DFT results

* ZnGaInO4 [P2/m], zinc antisite on the indium site (Zn_In), Ga and Zn ordered in rows, charge -1, on the In site with 6 O at 2.15 to 2.21 Å, atom: Zn with 6 O at 2.09 to 2.22 Å, part of the defect: PBEsol ΔSCF on r2SCAN geometries (remark: such values missed their lab check, which had only other elements) change in zinc 2p binding energy from its perfect-crystal value -0.41 eV